First-principles data

formula  space group  case  functional  remark  result
GaAlAsSb (0 1 0)  Cm  5.3 Å thick film  HSE06  -  calculated band gap 0.0 eV
delafossite CuInO2  -  substitutional W impurity at the In site, 1 out of 7  HSE06  -  calculated widest gap near the Fermi level 1.218 eV; calculated gap between filled and empty levels 0.420 eV; net spin moment of the cell 3 μB; largest spin moment on one atom 2.250 μB
α-Cr  -  neutral O at an interstitial site, 32-atom simulation cell, with respect to the elemental phases  HSE06  doubtful: it includes the strain energy of another functional's geometry  defect formation energy 0.2 eV
TiTaB3 (0 0 1)  Cmcm  6.1 Å thick film  PBEsol  -  work function 4.3 eV
La2MnIr3Si4  C222  substitutional Ge impurity at the Si site (site 3 of 3), 1 out of 12  r2SCAN  -  density of states within about 0.4 eV of the Fermi level 0.586 states/eV per atom; spin polarisation near the Fermi level -0.69 %; net spin moment of the cell 9.211 μB; largest spin moment on one atom 3.309 μB
Mg3S2Se  Immm  (010) surface, 13.2 Å film  r2SCAN  -  ionization potential 5.3 eV
Y6UO12  R-3  neutral Li at an interstitial site, supercell of 38 atoms  PBEsol  -  largest shift of a host atom 0.146 Å
YCuMnTe3  Cmcm  -  rVV10  -  density of states within about 0.4 eV of the Fermi level 0.318 states/eV per atom; spin polarisation near the Fermi level -6.37 %; largest spin moment on one atom 4.096 μB
Cu3Au-type Ni3In  -  -  PBEsol  -  volume 12 Å³ per atom
Mg2CdHgTe3Se  P1  -  r2SCAN  -  density 5.229 g/cm³; mean distance to the nearest neighbour 2.694 Å; lattice constant a 6.387 Å; lattice constant b 6.389 Å; lattice constant c 7.838 Å; mean distance from Te to its 4 nearest neighbours 2.812 Å
Si2GeSn  I212121  neutral antisite Ge on the Si sublattice (next to 2 Ge and 2 Si), supercell of 32 atoms  HSE06  -  calculated widest gap near the Fermi level 0.773 eV; calculated gap between filled and empty levels 0.773 eV
La2Cu3AuAs4  C222  Sb substituting for As (site 3 of 3), 1 in 12  optPBE-vdW  doubtful: it includes the strain energy of another functional's geometry  substitution energy 0.2 eV